formula; system; functional; remark; core-level Mo 3d5/2 binding energy (from the Fermi level, calibrated to one measured line) [eV]; core-level Mo 3d5/2 binding-energy shift (relative to the substrate's own line) [eV]
O(2×1)/Mo(110) with threefold-hollow adsorption at θ_O = 0.5; "surface Mo atom (bonded to O and 10 Mo, and to N of the adsorbate; 0.9 Å below the adsorbate-free surface's top heavy atom) beside the adsorbed product of the step SiH3(NiPr2) → SiH3* + NiPr2*, coverage 0.89 per nm²"; RPBE ΔSCF on r2SCAN+rVV10 geometries; "its lab check passed, but had no case like this; the product may have lower forms"; 228.17; 0.28